{"compound": "Ca2TaMoO6 (calcium tantalum molybdenum oxide)", "space_group": "P21/c", "method": "r2SCAN+U", "incompressibility [GPa]": 174}
{"compound": "Pd14InSb (palladium indium antimonide)", "space_group": "P4/mmm", "method": "r²SCAN", "incompressibility [GPa]": 174}
{"compound": "Tb2SnS5 (terbium tin sulfide)", "space_group": "Pbam", "method": "r²SCAN", "incompressibility [GPa]": 85}
{"compound": "InAsO4", "space_group": "Cmcm", "method": "r²SCAN", "incompressibility [GPa]": 84}
{"compound": "Mg4Co7P6 (magnesium cobalt phosphide)", "space_group": "Im-3m", "method": "r²SCAN", "incompressibility [GPa]": 163}
{"compound": "C12H18N4O6U", "space_group": "P-1", "method": "r2SCAN+rVV10", "incompressibility [GPa]": 15}
{"compound": "Y2ScRh5B2 (yttrium scandium rhodium boride)", "space_group": "P4/mbm", "method": "r²SCAN", "incompressibility [GPa]": 169}
{"compound": "Ti3IrS6 (titanium iridium sulfide)", "space_group": "R-3", "method": "r²SCAN", "incompressibility [GPa]": 96}
{"compound": "Ca4SnSb (calcium tin antimonide)", "space_group": "P4/mmm", "method": "r²SCAN", "incompressibility [GPa]": 36}
{"compound": "DyIrGe2", "space_group": "Immm", "method": "r²SCAN", "incompressibility [GPa]": 136}
{"compound": "BaFeN2 (barium iron nitride)", "space_group": "Cmce", "method": "r²SCAN", "incompressibility [GPa]": 88}
{"compound": "DyZnAl", "space_group": "P63/mmc", "method": "r²SCAN", "incompressibility [GPa]": 77}
{"compound": "CoNi3Cu", "space_group": "R3m", "method": "r²SCAN", "incompressibility [GPa]": 210}
{"compound": "Rb2AgAsS4", "space_group": "P-1", "method": "r2SCAN+rVV10", "incompressibility [GPa]": 21}
{"compound": "La4AgZn3", "space_group": "P4/mmm", "method": "r²SCAN", "incompressibility [GPa]": 50}
{"compound": "Hf-Mn-Au compound HfMnAu4", "space_group": "P4/mmm", "method": "r²SCAN", "incompressibility [GPa]": 149}